Computed values

two-atom system of uncharged Se and Cd in free space, lowest electronic state found, positive when Cd carries the partial positive charge | scalar-relativistic r²SCAN | dipole moment function μ(R) at R = 2.2 Å: 5.24 D | dipole moment function μ(R) at R = 2.4 Å: 5.65 D
Mn in place of one Mo atom in the top plane of the stepped Mo(321) surface | BEEF-vdW on rescaled rev-vdW-DF2 geometries (remark: the same calculation in rev-vdW-DF2 missed its lab check on pure metals; reference state: its moment differs between functionals, so its structure may too) | solute segregation energy (zero at the corresponding site 4.0 Å deep, negative where this site is more stable): -0.68 eV